one HF molecule on free-standing monolayer h-BN with a triangular nine-atom hole (six B and three N) whose 9 rim atoms each carry one H, in its physisorption well on the way in
functional: r2SCAN+rVV10
theoretical zone-center energy gap in a periodic sheet of 96 atoms: 4.99 eV

F-atom loss on electron ionization of gaseous NbFCl2 (products: NbCl2⁺ + F + 2 e⁻)
functional: CCSD(T)//ωB97X-D3(BJ)
remark: not checked against measurements
thermodynamic threshold (T = 0 K): 13.94 eV

β-phase Si3N4 (0001) facet with areal densities [Si-H] = 6.0 nm⁻² and [NH] = 6.0 nm⁻², reaction N-H* + HfCl4 → N-HfCl3* + HCl, 1.50 nm² supercell
functional: rev-vdW-DF2//r2SCAN+rVV10
remark: r2SCAN+rVV10 missed its lab check on barriers; a lower path may exist
transition-state energy relative to the adsorbed state: 2.12 eV
saddle-point energy relative to the isolated reactants: 1.55 eV

gas-phase reaction e + IrCl(OH) → OH⁺ + IrCl + 2e
functional: CCSD(T)//ωB97X-D3(BJ)
remark: not checked against measurements
thermodynamic threshold (T = 0 K): 16.79 eV

amorphous In-Ga oxide (In:Ga = 1:1), Ga atom (neighbours O at 1.82, 1.86, 1.92 and 1.93 Å; nearest metal Ga at 2.93 Å; 1.76 Å from the defect) at an O vacancy (charge +1; the missing O was bonded to 3 Ga; nearest metals Ga at 1.8 Å, Ga at 2.0 Å, Ga at 2.5 Å, In at 3.4 Å and Ga at 3.9 Å)
functional: LAK on r2SCAN geometries
remark: not checked against measurements; a learned potential made the glass; it may ionize in a larger cell; the isotropic part lacks core polarization; this form is never the stable one in HSE06
⁶⁹Ga Fermi-contact hyperfine constant: 66.0 MHz
smallest-magnitude ⁶⁹Ga A-tensor principal value: 59.0 MHz
⁶⁹Ga hyperfine principal value (intermediate in magnitude): 60.0 MHz
⁶⁹Ga hyperfine tensor eigenvalue of greatest magnitude: 78.0 MHz

amorphous oxide with a metal composition of In:Ga:Zn = 1:1:4, Zn atom (bonded to 6 O; 3.29 Å from the defect) at an O vacancy (charge 0; the missing O was bonded to 1 In and 3 Zn; nearest metals Zn at 1.5 Å, Zn at 1.7 Å, Zn at 1.8 Å, In at 2.3 Å and Zn at 3.3 Å)
functional: r²SCAN
remark: such values missed their lab check; a learned potential made the glass
⁶⁷Zn quadrupolar coupling constant C_Q: 14.0 MHz
quadrupolar asymmetry parameter η_Q: 0.80

Rh(211) with adsorbed CCHCHCHCC
functional: r2SCAN+rVV10//rev-vdW-DF2
remark: the same calculation in rev-vdW-DF2 missed its lab check; the slab's lower magnetic state isn't used
formation energy w.r.t. CH4(g) + H2(g): 6.10 eV

Sn-doped polar orthorhombic (Pca2_1) HfO2 with Sn on 6.25% of the cation sites and uncompensated vacancies on 1.56% of the O sites, unstressed, a single quasi-random Hf30Sn2O63 supercell, uniform P reversal in which polar and spacer layers trade places
functional: r2SCAN+rVV10
remark: not checked against measurements
polarization reversal barrier: 78.9 meV per formula unit
ΔE between final and initial polarization states, E_final − E_initial, with dopants kept on their original sites: 19.4 meV per formula unit
P_s along c (ΔP/2): 50.7 μC/cm2

F-atom loss on electron ionization of gaseous SiHFCl (products: SiHCl⁺ + F + 2 e⁻)
functional: PBE0-D3(BJ)//ωB97X-D3(BJ)
remark: not checked against measurements
thermodynamic threshold (T = 0 K): 14.14 eV

α-cristobalite SiO2(101) with 4.9 single Si-OH groups per nm², reaction OH* + EtSH → SEt* + H2O (surface group's replacement), 1.63 nm² surface cell
functional: ωB97M-V//r2SCAN+rVV10 with a CCSD(T) cluster correction
remark: not checked against measurements
adsorption energy of the reactant before it reacts (negative values mean binding): -0.60 eV
reaction energy after desorption of the gaseous product, relative to the separated reactants: 0.44 eV
E(adsorbed products) − E(separated reactants), before desorption: -0.07 eV
energy of desorption of the gaseous product: 0.52 eV

gas-phase DEA reaction GeBr2I2 + e⁻ → GeBr2I + I⁻
functional: CCSD(T)//ωB97X-D3(BJ)
remark: not checked against measurements
thermodynamic threshold (T = 0 K): -0.59 eV

a single Ir adatom on Si(100)-(2×1), with one Cl on each dimer atom
functional: r2SCAN+rVV10
remark: the saddle lies beneath the surface
nearest Si neighbor distance in the transition-state geometry of the most favorable hop: 2.29 Å
h_TS of the easiest hop (zero at the clean surface's outermost atom): -2.58 Å
Bader charge at the transition state of the lowest-barrier hop: -1.80 e
absolute value of the Hirshfeld-projected spin moment on the adatom, easiest-hop TS: 0.48 Bohr magnetons

clean molybdenum (110) surface, reaction [C4H9S]* + Mo(C6H6)2 → [C4H9S]Mo(C6H6)* + C6H6 at a full inhibitor layer of butanethiol (bound by BuSH → C4H9S* + ½ H2; 5.9 per nm²), supercell area 1.54 nm², p_gas = 10 Pa
functional: transition-state theory on r2SCAN+rVV10
remark: not checked against measurements; a structure isn't fully relaxed; from a constrained structure, not a true saddle; the final products' energy is unknown; with estimated vibrations
log10 of net reaction events per site per second at 150 °C, disregarding competing reactions: -75.8
log10 of net reaction events per site per second at 250 °C, disregarding competing reactions: -61.5
log10 of net reaction events per site per second at 350 °C, disregarding competing reactions: -51.7

gas-phase ligand-exchange reaction AlH(CH3)2 + BH3 → AlH2(CH3) + BH2CH3
functional: PW6B95-D3(BJ)//ωB97X-D3(BJ)
remark: not checked against measurements
298 K reaction enthalpy: -13.2 kJ/mol

gaseous GaMeEt, name: ethyl(methyl)gallium
functional: ωB97X-D3(BJ)
Hirshfeld charge on Ga: 0.34 e
charge on the methyl ligand from Hirshfeld population analysis: -0.17 e
Hirshfeld partial charge on the ethyl (Et) ligand: -0.16 e
Hirshfeld ρ_s(Ga): 0.71
CH3 spin population (Hirshfeld): 0.13
Hirshfeld spin population on the ethyl ligand: 0.16

gas-phase dissociative electron attachment e⁻ + PH2(OiPr) → PH(OiPr) + H⁻
functional: PBE0-D3(BJ)//ωB97X-D3(BJ)
remark: not checked against measurements
thermodynamic threshold (T = 0 K): 2.54 eV

germanium, Y_Ge defect, lowest-energy configuration for each charge state
functional: r²SCAN
Ω_rel for q = -1 with E_F at the valence-band maximum: 11.5 Å3
relaxation volume at charge -1, Fermi level at the bottom of the conduction band: 4.0 Å3
biaxial strain coefficient of the formation energy ((001) plane, tensile strain positive) in charge state -1, Fermi energy at the valence-band maximum: -67 meV/%
strain derivative of the defect formation energy for uniaxial stress along [110] (tensile strain positive), charge state -1, E_F at the VBM, minimum over defect orientations: -58 meV/%
max ∂E_form/∂ε for [110] uniaxial stress, tension positive, maximum taken over orientations, charge state q = -1, ε_F = VBM: -8 meV/%

Na2Si2O5 in the amorphous state, reaction Na-O + H2O → Na-OH + H-O of one molecule with one Na-O bond, attack at Na in 6-fold O coordination, breaking a typical 2.2 Å bond to O, which has 1 Si and 3 Na nearest neighbors and bond angles of 93°, 103° and 124° with that bond
functional: r2SCAN on r2SCAN+rVV10 geometries
remark: barely checked against measurements; a learned potential made the glass; other bonds change too; probably about 0.2 eV too low, to judge by coupled cluster on molecules; the search is unsure in glasses with a metal; includes the molecule's move from another atom, where it may react more easily; the attacked bond doesn't fully break
reaction barrier measured from the molecule's most stable state beside the bond: 1.14 eV

Cl-atom loss on electron ionization of gaseous GaCl3(AsH3) (products: GaCl2(AsH3)⁺ + Cl + 2 e⁻)
functional: r2SCAN-D4//ωB97X-D3(BJ)
remark: not checked against measurements
thermodynamic threshold (T = 0 K): 11.10 eV

free pair of neutral beryllium and cesium atoms, head-on approach along the lowest potential curve found, at the stated c.m. energy
functional: scalar-relativistic ωB97M-V
remark: not checked against measurements
r_min(E = 1000 eV): 0.3839 Å
r_min(E = 3000 eV): 0.2379 Å

α-aluminum(III) oxide in R-3c, C_O defect, charge +3, spin 1/2, about C1 symmetry, nucleus: O with 4 Al at 1.85 to 1.97 Å, 2.52 Å from the atom with the most spin
functional: PBEsol on HSE06 geometries
a_iso(¹⁷O): -12.7 MHz
¹⁷O axial hyperfine parameter b with A∥ = a + 2b: -8.65 MHz
¹⁷O quadrupole coupling constant: 2.50 MHz
Voronoi spin population of the atom: 0.051 electrons

4H-carborundum in P63mc, Mg_Si–V_C complex, 4H polytype, charge -1, spin 1/2, on the hexagonal site of C and the quasi-cubic site of Si, about Cs symmetry, nucleus: Si with 3 C at 1.88 Å, with the most spin
functional: PBEsol on HSE06 geometries
Voronoi spin population of the atom: 0.332 electrons

clean tungsten (110) surface, reaction benzotriazole → C6H5N3* (with its ring open), 1.13 nm² supercell
functional: optB88-vdW//r2SCAN+rVV10
remark: not checked against measurements
ΔE, separated reactants → adsorbed products: -4.33 eV

In-site-doped InAs (F-43m) with 5.6×10²⁰ Cd atoms per cm³ (3.12% of that sublattice), regular array of uncharged dopant atoms, r2SCAN+rVV10-optimized cell of the undoped host, spin-orbit effects omitted
functional: r²SCAN
remark: not checked against measurements
hole–dopant coupling strength (RMS matrix element × cell volume, Δk = 0.52 Å⁻¹, 0.24 eV from the VBM): 49 eV Å³